{"formula": "gas-phase dissociative electron attachment e⁻ + SnH2Et → SnH2 + C2H5⁻", "xc": "B2GP-PLYP-D3(BJ)//ωB97X-D3(BJ)", "remark": "not checked against measurements", "thermodynamic threshold energy at 0 K [eV]": 1.86}
{"formula": "pyrrole adsorbed on amorphous SiO2 with 2.1 OSiMe3 and 2.1 OH per nm²", "case": "coverage 0.69 per nm², intact", "xc": "r²SCAN+rVV10", "remark": "distant slab atoms move, so it may depend on the cell's size; one small patch, and a learned potential made the glass; the surface is metastable, as it has a lower form", "E_def(surface) [eV]": 0.10, "deformation energy of the adsorbate [eV]": 0.01, "interaction term of the adsorption energy, with adsorbate and surface in their deformed geometries [eV]": -0.71, "E_ads,nl (nonlocal dispersion part of the adsorption energy) [eV]": -0.36}